DFT results

rev-vdW-DF2 run on B_N defect in a freestanding h-BN monolayer finished: most stable charge state for EF at midgap = 0.00 e
r2SCAN-D4//ωB97X-D3(BJ) run on the gas-phase dissociative electron attachment e⁻ + TaO2Br → TaOBr + O⁻ (remark: not checked against measurements; a ground state's spin is unsure) finished: thermochemical threshold at 0 K = 5.56 eV